## Cd2HgZnS4 (P1), neutral vacant S site (next to 1 Cd, 2 Hg and 1 Zn), 32-atom cell, from the pure elements
N12 results
remark: doubtful: it includes the strain energy of another functional's geometry
formation energy E_f: 1.74 eV

## Mg2HfGa5 (P-1), neutral vacant Hf site, 32-atom cell, from the pure elements
PET-OMAD-S (machine-learned potential) results
formation energy E_f: 1.82 eV

## Mg3In2SnO8 (Cm), neutral vacant O site (site 6 of 8), 28-atom cell, from the pure elements
PBEsol results
formation energy E_f: 3.62 eV

## SrB2NbO6 (R-3), neutral vacant B site, 30-atom cell, from the pure elements
r2SCAN results
formation energy E_f: -1.07 eV

## Co8Pt (I4/mmm), neutral vacant Co site (next to 10 Co and 2 Pt), 27-atom cell, Co-rich
MACE-MPA-0 (machine-learned potential) results
formation energy E_f: 1.60 eV

## La3AgAl3Ge2 (P31m), neutral vacant Al site, 27-atom cell, from the pure elements
MACE-MPA-0 (machine-learned potential) results
formation energy E_f: 0.96 eV

## FrTl2F7 (Cmmm), neutral H interstitial defect, 30-atom cell, from the pure elements
r2SCAN results
formation energy E_f: 2.27 eV

## RhAg3Zn4 (P4/mmm), neutral vacant Zn site (next to 8 Ag and 6 Zn), 32-atom cell, from the pure elements
mBEEF results
remark: doubtful: it includes the strain energy of another functional's geometry
formation energy E_f: 0.56 eV

## Ta5VCN5 (P3m1), neutral C vacancy, 48-atom cell, from the pure elements
r2SCAN results
formation energy E_f: 2.06 eV

## BiSb5Se6Te3 (P1), neutral vacant Te site (next to 1 Bi and 5 Sb), 30-atom cell, from the pure elements
r2SCAN+D3(BJ) results
formation energy E_f: 1.38 eV

## Si (P21/m), neutral Si vacancy (site 1 of 9), 36-atom cell, from the pure elements
PET-OMat-S (machine-learned potential) results
remark: doubtful: the cell, or its vacuum, may be too small for this result
formation energy E_f: 2.20 eV

## YPt3Ni2 (P6/mmm), neutral H interstitial defect, 36-atom cell, from the pure elements
r2SCAN results
formation energy E_f: 0.56 eV

## Nb14ZnSn (P4/mmm), neutral vacant Nb site (site 1 of 5), 32-atom cell, from the pure elements
PET-OMAD-S (machine-learned potential) results
formation energy E_f: 2.17 eV

## Y8SbTe4Se3 (R-3m), neutral vacant Se site, 32-atom cell, from the pure elements
HSE06 results
remark: doubtful: it includes the strain energy of another functional's geometry
formation energy E_f: 4.63 eV

## MgTa2N4 (Cmcm), neutral H interstitial defect, 42-atom cell, from the pure elements
PET-OMat-S (machine-learned potential) results
formation energy E_f: -0.15 eV

## SrScSb (I4/mmm), neutral Sb-on-Sc antisite, 30-atom cell, from the pure elements
HSE06 results
remark: doubtful: it includes the strain energy of another functional's geometry
formation energy E_f: -0.67 eV

## B6P5As (Cm), neutral vacant P site (site 4 of 5), 24-atom cell, from the pure elements
mBEEF results
remark: doubtful: it includes the strain energy of another functional's geometry
formation energy E_f: 4.67 eV

## Ba2NiCu (R3m), neutral vacant Ba site (site 2 of 2), 28-atom cell, from the pure elements
PBEsol results
formation energy E_f: 1.91 eV

## Ba4PbSn3O12 (Im-3m), neutral vacant Sn site, 40-atom cell, from the pure elements
PET-MAD-S 1.6 (machine-learned potential) results
formation energy E_f: 11.60 eV

## WMo7 (P4/mmm), neutral vacant Mo site (site 1 of 4), 32-atom cell, W-rich
r2SCAN+SOC results
remark: doubtful
formation energy E_f: 3.09 eV

## FePt4Ni3 (P4mm), neutral Fe-on-Pt antisite (next to 4 Fe, 4 Ni and 4 Pt), 32-atom cell, from the pure elements
r2SCAN results
formation energy E_f: -0.11 eV

## BaMgAuZn (R3m), neutral Au vacancy, 32-atom cell, from the pure elements
r2SCAN results
formation energy E_f: 1.95 eV

## Co3Cu3Al8 (P-1), neutral Cu-on-Al antisite (site 1 of 4), 28-atom cell, from the pure elements
r2SCAN results
formation energy E_f: 1.28 eV

## CaLa2In9 (P4/mmm), neutral vacant In site (site 3 of 4), 24-atom cell, from the pure elements
TM results
remark: doubtful: it includes the strain energy of another functional's geometry
formation energy E_f: 1.58 eV

## Ga5AlAs6 (P31m), neutral vacant Ga site (site 1 of 2), 36-atom cell, from the pure elements
r2SCAN+rVV10 results
remark: doubtful: it includes the strain energy of another functional's geometry
formation energy E_f: 3.80 eV

## Cd3Hg2ZnS6 (P3m1), neutral vacant Hg site (site 2 of 2), 48-atom cell, from the pure elements
HSE06 results
remark: doubtful: it includes the strain energy of another functional's geometry
formation energy E_f: 3.50 eV

## Mn4ZnGaC2 (P-6m2), neutral vacant C site, 32-atom cell, from the pure elements
PBEsol results
formation energy E_f: 1.62 eV

## MnPt14Pd (P4/mmm), neutral vacant Pt site (site 3 of 5), 32-atom cell, from the pure elements
HSE06 results
remark: doubtful: it includes the strain energy of another functional's geometry
formation energy E_f: 1.28 eV

## Na2CdBr4 (Cmmm), neutral Cd-on-Na antisite, 28-atom cell, from the pure elements
r2SCAN results
formation energy E_f: 3.41 eV

## Fe5GaGe2 (I4/mmm), neutral vacant Fe site (next to 8 Fe), 32-atom cell, from the pure elements
PET-OMat-S (machine-learned potential) results
formation energy E_f: 1.62 eV

## Fe3GaGe2 (P6/mmm), neutral Ge vacancy, 36-atom cell, from the pure elements
PBEsol results
formation energy E_f: 2.96 eV

## Y3Fe4Ga4 (I-42m), neutral Ga-on-Fe antisite, 33-atom cell, from the pure elements
MACE-MPA-0 (machine-learned potential) results
formation energy E_f: -0.27 eV